Calculated properties

Crystal, Symmetry, Functional, Remark, Effective mass of electrons [m_e]
Cu2GeMgTe4, "I-42m, No. 121", MS2, doubtful, 0.28
BrCsH2Sn, "Cm, No. 8", HISS, -, 0.51
Al4In2N3P3, "Cm, No. 8", r2SCAN, -, 0.25
BiIn2LaO6, "Imm2, No. 44", PBEsol, -, 0.91
LaSeCl, F-43m, vdW-DF-C09, -, 0.94
CuBSSe, I212121, r2SCAN, doubtful: two programs disagree under PBEsol, 0.42
CaPbTe2, "R-3m, No. 166", r2SCAN, -, 0.23
AgCdKSe2, "P2/c, No. 13", r2SCAN+D4, -, 0.32
CaSn2S3, I4/mmm, r2SCAN, -, 0.15
Sc4GaN5, C2/m, r2SCAN, -, 0.33
AlLuO8Ta2, "Cmmm, No. 65", PBEsol, doubtful, 1.16
AgAuRb2S2, "C2/m, No. 12", r2SCAN, -, 0.38
YInO3 (yttrium indate), "Pnma, No. 62", PBEsol, -, 0.38
F2S2SbSc, "Pmn21, No. 31", r2SCAN+rVV10, -, 1.22
Cd2InNaS4, "I-42m, No. 121", HLE16, -, 0.35
CdMg2O4Zn, "Pmmm, No. 47", optB88-vdW, -, 0.21
BaGaAlSe4, P4/nbm, MS0, -, 0.34
CdGeLi2Se4, "I-42m, No. 121", PBEsol, -, 0.37
CdMg2S4Zn, "P-4m2, No. 115", HSE06, -, 0.23
Ge9Si, "I-4, No. 82", HSE03, -, 0.12
AgO6Sb3, "P2/m, No. 10", AM05, doubtful, 0.74
K2NaS2SbSe2, "Fmm2, No. 42", PBEsol, -, 0.70
Cd3SeTe5Zn3, "Cm, No. 8", HSE06, -, 0.41
BaAgSbSe3, P21/m, LDA, -, 0.25